1. Si3N4(0001) (β phase, NH2: 6.0 nm⁻², NH: 6.0 nm⁻²), C atom (in C2H11AlHfN3; bonded to 3 H and Al; C-Al 1.97 Å) of the adsorbed product of the step Hf-N-H* + AlMe3 → Hf-N-AlMe2* + CH4 (earlier: HfCl4 binds at N-H and loses Cl as HCl, then NH3 replaces the grafted group's Cl with NH2, releasing HCl (three times)), adsorbed at a surface density of 0.67 × 10¹⁴ per cm²: PBEsol ΔSCF on r²SCAN+rVV10 geometries (remark: its lab check passed, but had no case like this; the product may have lower forms) carbon 1s ionisation energy referred to the adsorbate-free surface's vacuum level after calibration against a single measured line 286.94 eV
2. pristine Ir(111), C atom (in C3H9Si; bonded to 3 H and Si; one of 3 alike) of reacted SiMe3Cl (split into C3H9Si (on Ir) and Cl (on Ir)), adsorbed at a surface density of 0.98 × 10¹⁴ per cm²: r²SCAN ΔSCF on r²SCAN+rVV10 geometries (remark: its lab check passed, but had no case like this; other products may be lower) Fermi-referenced C 1s XPS binding energy calibrated to a single measured peak 282.88 eV
3. bare α-Al2O3(0001), C atom (in CH3; bonded to 3 H, and to Al of the surface) of reacted SiMe3F (split into C2H6FSi (on Al and O) and CH3 (on Al)), coverage 0.73 per nm²: PBEsol ΔSCF on r²SCAN+rVV10 geometries (remark: its lab check passed, but had no case like this; other products may be lower) carbon 1s ionisation energy referred to the adsorbate-free surface's vacuum level after calibration against a single measured line 288.34 eV
4. (101) face of alpha-cristobalite SiO2 carrying 4.9 hydroxyls per square nanometre as single silanols, C atom (in a molecule with no bond to the surface; bonded to 3 H and Si; one of 3 alike) of intact adsorbed SiMe3(NMe2), adsorbed at a surface density of 0.61 × 10¹⁴ per cm²: r²SCAN ΔSCF on r²SCAN+rVV10 geometries (remark: its lab check passed, but had no case like this) carbon 1s ionisation energy referred to the adsorbate-free surface's vacuum level after calibration against a single measured line 289.68 eV
5. a-HfO2 functionalized with OH at 6.7 groups/nm², C atom (bonded to O and 2 C, and to O of the surface) of intact adsorbed acetone, adsorbed at a surface density of 0.84 × 10¹⁴ per cm²: PBEsol ΔSCF on r²SCAN+rVV10 geometries (remark: its lab check passed, but had no case like this; one small patch, and a learned potential made the glass; a bond of the surface opens) carbon 1s ionisation energy referred to the adsorbate-free surface's vacuum level after calibration against a single measured line 292.52 eV
6. bare RuAl(110), C atom (in C5CrO5; bonded to O and Cr; one of 2 alike) of reacted Cr(CO)6 (split into C5CrO5 (on Al and Ru) and CO (on Al and Ru)), coverage 1.00 per nm²: PBEsol ΔSCF on r²SCAN+rVV10 geometries (remark: its lab check passed, but had no case like this; other products may be lower) Fermi-referenced C 1s XPS binding energy calibrated to a single measured peak 285.67 eV
7. pristine Ru(0001), C atom (in CHO2; bonded to 2 O, and to Ru of the surface) of reacted HCOOH (split into CHO2 (on Ru) and H (on Ru)), adsorbed at a surface density of 0.99 × 10¹⁴ per cm²: PBEsol ΔSCF on r²SCAN+rVV10 geometries (remark: other products may be lower) Fermi-referenced C 1s XPS binding energy calibrated to a single measured peak 286.74 eV
8. pristine Rh(111), C atom (in C10H10Co2O4; bonded to O and Co, and to Rh of the surface) of reacted dicobalt hexacarbonyl tert-butylacetylene (split into C10H10Co2O4 (on Rh) and 2 × CO (on Rh)), adsorbed at a surface density of 1.01 × 10¹⁴ per cm²: RPBE ΔSCF on r²SCAN+rVV10 geometries (remark: its lab check passed, but had no case like this; other products may be lower) Fermi-referenced C 1s XPS binding energy calibrated to a single measured peak 285.33 eV
9. (2×1)-reconstructed Si(100) surface with each dimer atom capped by one H, C atom (in C5H6F3O2; bonded to 3 F and C) of reacted trifluoroacetylacetone (enol) (turned into C5H6F3O2 (with H from the slab, on Si)), adsorbed at a surface density of 0.85 × 10¹⁴ per cm²: PBEsol ΔSCF on r²SCAN+rVV10 geometries (remark: its lab check passed, but had no case like this; other products may be lower) carbon 1s ionisation energy referred to the adsorbate-free surface's vacuum level after calibration against a single measured line 296.44 eV
10. bare C54-TiSi2(001), C atom (bonded to 3 H and Ga, and to Ti of the surface; one of 2 alike) of intact adsorbed GaMe3, coverage 0.64 per nm²: PBEsol ΔSCF on r²SCAN+rVV10 geometries (remark: its lab check passed, but had no case like this; the thin slab distorts; the surface is metastable, as it has a lower form; at best metastable, as a reacted form is lower) Fermi-referenced C 1s XPS binding energy calibrated to a single measured peak 284.06 eV
11. Si0.5Ge0.5(100)-(2×1), with one H on each dimer atom, C atom (in C5H3F6O2; bonded to 3 F and C; one of 2 alike) of reacted hexafluoroacetylacetone (enol) (turned into C5H3F6O2 (with H from the slab, on Si)), coverage 0.82 per nm²: HSE06 ΔSCF on r²SCAN+rVV10 geometries (remark: its lab check passed, but had no case like this; one random arrangement of the alloy; other products may be lower) carbon 1s ionisation energy referred to the adsorbate-free surface's vacuum level after calibration against a single measured line 297.25 eV
12. clean NiAl(110) slab, C atom (bonded to 3 H and C) of intact adsorbed EtCOOH, adsorbed at a surface density of 1.08 × 10¹⁴ per cm²: r²SCAN ΔSCF on r²SCAN+rVV10 geometries (remark: its lab check passed, but had no case like this; the hole is probably overscreened in this small cell; a charge-transfer final state, so the main line may lie higher) Fermi-referenced C 1s XPS binding energy calibrated to a single measured peak 286.17 eV